DFT results

At the r2SCAN+rVV10 level, Y2AgS (space group Cmcm) shows a net spin moment of 0.00 μ_B/atom.
At the r2SCAN meta-GGA level, BaCu₉Sn₄ (space group No. 140) shows a net spin moment of 0.00 μ_B/atom.
According to r2SCAN+rVV10, Pt2InTe3 (space group P-3m1) has a net spin moment of 0.00 μ_B/atom.
According to HSE06 hybrid DFT, In₆MoO₁₂ (space group No. 148) has a net spin moment of 0.00 μ_B/atom.